{"compound": "non-crystalline LaAlON (25.5 at.% La, 16.3 at.% Al, 49.5 at.% O and 8.7 at.% N)", "method": "r2SCAN+rVV10", "remark": "a learned potential made the glass", "specific heat capacity in the harmonic approximation at 100 K [J g⁻¹ K⁻¹]": 0.181, "specific heat capacity in the harmonic approximation at 150 K [J g⁻¹ K⁻¹]": 0.260, "specific heat capacity in the harmonic approximation at 200 K [J g⁻¹ K⁻¹]": 0.319, "specific heat capacity in the harmonic approximation at 250 K [J g⁻¹ K⁻¹]": 0.362, "specific heat capacity in the harmonic approximation at 300 K [J g⁻¹ K⁻¹]": 0.394, "specific heat capacity in the harmonic approximation at 400 K [J g⁻¹ K⁻¹]": 0.435}
{"compound": "non-crystalline tin zinc aluminum gallium oxide (Sn0.42Zn0.27Al0.25Ga0.06O1.575)", "method": "r2SCAN+rVV10", "remark": "a learned potential made the glass", "specific heat capacity in the harmonic approximation at 500 K [J g⁻¹ K⁻¹]": 0.547, "specific heat capacity in the harmonic approximation at 600 K [J g⁻¹ K⁻¹]": 0.567}
{"compound": "amorphous Ge73Si11Zn10Ti6 oxide", "method": "r2SCAN+rVV10", "remark": "a learned potential made the glass", "specific heat capacity in the harmonic approximation at 500 K [J g⁻¹ K⁻¹]": 0.642, "specific heat capacity in the harmonic approximation at 600 K [J g⁻¹ K⁻¹]": 0.671}
{"compound": "non-crystalline Si0.927C0.073:H (18 at.% H, 2.363 g/cm3)", "method": "r2SCAN+rVV10", "remark": "a learned potential made the glass; the alloy has partly unmixed", "specific heat capacity in the harmonic approximation at 100 K [J g⁻¹ K⁻¹]": 0.304, "specific heat capacity in the harmonic approximation at 150 K [J g⁻¹ K⁻¹]": 0.473, "specific heat capacity in the harmonic approximation at 200 K [J g⁻¹ K⁻¹]": 0.606, "specific heat capacity in the harmonic approximation at 250 K [J g⁻¹ K⁻¹]": 0.704, "specific heat capacity in the harmonic approximation at 300 K [J g⁻¹ K⁻¹]": 0.775, "specific heat capacity in the harmonic approximation at 400 K [J g⁻¹ K⁻¹]": 0.869}
{"compound": "non-crystalline Si-Ge-Zr-O (cation ratio Si:Ge:Zr = 58:30:12)", "method": "r2SCAN+rVV10", "remark": "a learned potential made the glass; the cells have voids", "specific heat capacity in the harmonic approximation at 500 K [J g⁻¹ K⁻¹]": 0.752, "specific heat capacity in the harmonic approximation at 600 K [J g⁻¹ K⁻¹]": 0.795}
{"compound": "non-crystalline SiMgON (29.6 at.% Si, 7 at.% Mg, 57.7 at.% O and 5.7 at.% N)", "method": "r2SCAN+rVV10", "remark": "a learned potential made the glass", "specific heat capacity in the harmonic approximation at 100 K [J g⁻¹ K⁻¹]": 0.260, "specific heat capacity in the harmonic approximation at 150 K [J g⁻¹ K⁻¹]": 0.419, "specific heat capacity in the harmonic approximation at 200 K [J g⁻¹ K⁻¹]": 0.553, "specific heat capacity in the harmonic approximation at 250 K [J g⁻¹ K⁻¹]": 0.664, "specific heat capacity in the harmonic approximation at 300 K [J g⁻¹ K⁻¹]": 0.756, "specific heat capacity in the harmonic approximation at 400 K [J g⁻¹ K⁻¹]": 0.894}
{"compound": "non-crystalline Se-Te-Ge (47 at.% Te and 5 at.% Ge, balance Se)", "method": "r2SCAN+rVV10", "remark": "a learned potential made the glass", "specific heat capacity in the harmonic approximation at 500 K [J g⁻¹ K⁻¹]": 0.243, "specific heat capacity in the harmonic approximation at 600 K [J g⁻¹ K⁻¹]": 0.244}
{"compound": "non-crystalline ZTO (Sn:Zn = 55:45)", "method": "r2SCAN+rVV10", "remark": "a learned potential made the glass", "specific heat capacity in the harmonic approximation at 100 K [J g⁻¹ K⁻¹]": 0.180, "specific heat capacity in the harmonic approximation at 150 K [J g⁻¹ K⁻¹]": 0.264, "specific heat capacity in the harmonic approximation at 200 K [J g⁻¹ K⁻¹]": 0.329, "specific heat capacity in the harmonic approximation at 250 K [J g⁻¹ K⁻¹]": 0.377, "specific heat capacity in the harmonic approximation at 300 K [J g⁻¹ K⁻¹]": 0.411, "specific heat capacity in the harmonic approximation at 400 K [J g⁻¹ K⁻¹]": 0.455}